Relaxed structures from a DFT study of cleavage through a sheet of Ir on Rh sites in the (111) plane of Rh (Fm-3m); 4.0 Ir per nm² or 1 per 4 primitive cells of the plane, neutral cell, cut between atomic planes 2.19 Å apart

They can include metastable forms, forms that only their symmetry keeps from distorting, and reference structures, such as a clean host or a free molecule. Many lattices were held, and may come from another functional. Learned potentials proposed many of the starting structures, and made any amorphous part.

A slab (1 Ir and 27 Rh atoms), relaxed in r2SCAN with the first 4 atoms held:
28
Lattice="5.3743 0 0 2.6871 4.6543 0 0 0 25.7" pbc="T T F"
Rh 1.344 0.776 12.832
Rh 4.031 0.776 12.832
Rh 2.687 3.103 12.832
Rh 5.374 3.103 12.832
Rh 1.344 0.776 6.299
Rh 4.031 0.775 6.3
Rh 2.687 3.103 6.3
Rh 5.375 3.103 6.3
Rh 2.687 1.551 8.444
Rh 5.375 1.551 8.444
Rh 4.031 3.879 8.444
Rh 6.718 3.878 8.444
Rh 0 0 10.62
Rh 2.688 0 10.62
Rh 1.344 2.327 10.62
Rh 4.031 2.327 10.618
Rh 2.688 1.552 15.045
Rh 5.373 1.552 15.045
Rh 4.031 3.877 15.045
Rh 6.718 3.878 15.043
Rh 1.344 2.328 17.226
Rh 4.031 2.327 17.222
Rh 2.687 4.654 17.226
Rh 5.375 4.654 17.226
Ir 1.344 0.776 19.34
Rh 4.031 0.773 19.383
Rh 2.685 3.104 19.383
Rh 5.376 3.104 19.383

A periodic cell of the crystal with a sheet of the guest (IrRh27), relaxed in r2SCAN:
{"group": "R-3m", "cell": {"a": 5.374, "c": 46.212}, "sites": [["Ir", "3a", 0, 0, 0], ["Rh", "6c", 0, 0, 0.1429], ["Rh", "6c", 0, 0, 0.2855], ["Rh", "6c", 0, 0, 0.4287], ["Rh", "9e", 0, 0.5, 0], ["Rh", "18h", 0, 0.5, 0.8571], ["Rh", "18h", 0, 0.5, 0.5714], ["Rh", "18h", 0.0008, 0.5004, 0.7142]]}
